DFT results

[r2SCAN] B3 AlAs, pair made of Al-site Si and a vacancy on the Al sublattice, charge state -2 (remark: leaves out electrons in basins with no nucleus): QTAIM charge of a single As atom 1.2 Å away from the defect centre = -1.35 e, 2-atom average of the As net atomic charge (Bader) at 3.0 Å from the defect center = -1.79 e, 2-atom average of the As net atomic charge (Bader) at 3.1 Å from the defect center = -1.66 e, 2-atom average of the Al net atomic charge (Bader) at 3.3 Å from the defect center = 1.96 e, 2-atom average of the Al net atomic charge (Bader) at 3.4 Å from the defect center = 1.96 e, QTAIM charge of a single As atom 4.0 Å away from the defect centre = -1.80 e
[r2SCAN] zinc-blende GaAs (F-43m, no. 216), pair made of As-site Se and Ga-site Sn, charge 0, atom: As with 3 Ga at 2.42 to 2.44 Å and 1 Sn at 2.68 Å, 2.7 Å from the defect: ground-state partial charge on arsenic from Bader analysis = -0.70 e, shift in the QTAIM atomic charge of As from its value in the defect-free crystal = -0.03 e
[r2SCAN] CuAu-type In0.5Ga0.5As, Ga-site Be, alternating In and Ga (001) planes (real alloy largely random), charge state -1: 4-atom average of the As net atomic charge (Bader) at 2.3 Å from the defect center = -0.93 e, 4-atom average of the Ga net atomic charge (Bader) at 4.1 Å from the defect center = 0.68 e, 8-atom average of the In net atomic charge (Bader) at 4.1 Å from the defect center = 0.70 e